First-principles data

SrWON2 (P1); r²SCAN; cell volume per atom 12.9 Å^3/atom
Ni2VTe2Se (P21/m); r2SCAN+rVV10; maximum spin moment within an atomic sphere 1.21 Bohr magnetons